Computed values

At the DD-RSH-CAM level, Li3PS4 (Cm, no. 8) shows a theoretical band gap of 4.81 eV.
At the PBEsol, with HSE06's band energies level, rubidium scandium indium oxide (Rb2ScInO4) (P2/m, no. 10) (carriers: electrons) shows an electron mobility from full matrix elements, along the best axis of 150 cm²/(V s), a weighted electron mobility, the mobility times the density-of-states mass to the power 3/2 of 25 cm²/(V s), a momentum relaxation time of electrons of 25 fs, a size of the Seebeck coefficient with 10¹⁸ electrons per cm³, by that model of 310 μV/K and an electrons' density-of-states mass on HSE06's bands of 0.35 mₑ.
According to r2SCAN+U, sodium molybdenum fluoride (Na3MoF6) (P2_1/c, no. 14) (remark: the magnetic order is undecided) has a largest atomic moment of 1.74 μB, a magnetisation of 0.27 T and a lead of parallel spins over the best other order of 0.0 meV per magnetic atom.
According to r²SCAN, gold scandium selenide (AuScSe2) (R-3m, no. 166) has a volume of 26.1 Å³/atom.
According to r2SCAN+rVV10, yttrium palladium silicide (Y3Pd2Si3) (Cmcm, no. 63) has a net magnetic moment of 0.00 μB/atom.
According to r2SCAN+rVV10, Ba2TiTaS6 (P-3m1) has an asymmetry η of the gradient at Ti of 0.00 and a quadrupole coupling of ⁴⁹Ti of 31.12 MHz.
At the PBE level, lithium strontium bismuth telluride (LiSrBiTe) (I4/mmm, no. 139) shows a formation energy of -1.03 eV/atom.
At the HSE06 level, chalcopyrite MgSiP2 shows a theoretical least direct gap of 2.00 eV. In experiments on it, the band gap is 2.03 eV (chalcopyrite).
At the r²SCAN level, RhB (P63/mmc) shows a share of sunlight that a flat surface absorbs of 52 %, a plasmonic quality −ε1/ε2 at 633 nm of 0.00, a reflectance at 633 nm of 42 % and a transmittance of daylight through a film 10 nm thick of 33 %.
According to PBEsol, Reuss's bound at 300 K, ErYbMg2 intermetallic (P4/mmm, no. 123) has a Reuss bulk modulus at 300 K by PBEsol of 34.9 GPa.
At the r²SCAN level, lead titanium oxide (Pb3TiO6) (Pm, no. 6) shows an electronic permittivity of 5.78, a lowest optical vibration at Γ of -22 cm⁻¹ and a highest vibration at Γ, with the longitudinal shift of 867 cm⁻¹.
At the r2SCAN+rVV10 level, calcium bismuth nitride (Ca2BiN) (Cmcm, no. 63) shows a net magnetic moment of 0.00 μB/atom.
At the HSE06 level, GaTeCl (Cmc21) shows a theoretical least direct gap of 3.23 eV.
According to r²SCAN, potassium sodium sulfide (KNaS) (Pnma, no. 62) has a formation energy of -1.30 eV/atom.
At the HSE06 level, sodium lead telluride (Na2Pb2Te3) (R-3m, no. 166) shows a theoretical band gap of 1.68 eV.
At the r²SCAN level, SrGa intermetallic (P6_3/mmc, no. 194) (ISPIN = 1) shows a density of 4.02 g/cm³, a cohesive energy of 2.69 eV/atom and a states at Fermi level of 0.643 per eV per atom.